Computed values

* ordered Mg$_{0.125}$Zn$_{0.875}$Se (F$\bar{4}$3m, #216), interstitial Li atom, an ordered alloy, with the pure elements as reservoirs: rev-vdW-DF2 with HSE06 band edges (remark: a lower state may be missing; not checked against measurements) formation energy (E$_F$ = E$_g$/2) -1.10 eV, most stable charge state with the Fermi level at midgap 1 e
* amorphous Ga-Zn oxide (Ga:Zn = 1:5), Zn atom (bonded to 4 O at 1.91 to 2.17 Å), defect-free, quenched sample 7: LAK on r²SCAN geometries (remark: such values missed their lab check; a learned potential made the glass) ⁶⁷Zn quadrupolar coupling constant C_Q 28.9 MHz
* a-InGaZnO (In:Ga:Zn = 2:1:1), In atom (neighbours O at 2.14, 2.16, 2.16, 2.18 and 2.20 Å; H at 1.92 Å; nearest metal Zn at 2.86 Å; 1.92 Å from the defect) at an O vacancy holding one H (charge +1; as H on metal; the missing O was bonded to 3 In and 1 Zn; nearest metals In at 2.0 Å, Zn at 2.0 Å, In at 2.3 Å, In at 2.4 Å and Ga at 3.2 Å): LAK ΔSCF on r²SCAN geometries (remark: not checked against measurements; a learned potential made the glass; without the cell's charged background, about 0.2 eV higher per unit of positive charge) ΔE$_B$(In 3d) with respect to the pristine-film In average -0.27 eV
* alpha-quartz SiO$_2$, Zr–O defect pair ($\mathrm{Zr_{Si}}$–$\mathrm{O_{i}}$), charge +1, spin 1/2, about C1 symmetry, nucleus: Si with 4 O at 1.60 to 1.64 Å, 3.52 Å from the atom with the most spin: HSE06 (remark: the isotropic part lacks core polarization) isotropic part of the ²⁹Si hyperfine tensor -0.20 MHz, anisotropic part b of the silicon-29 hyperfine interaction (where A∥ = a + 2b) -0.31 MHz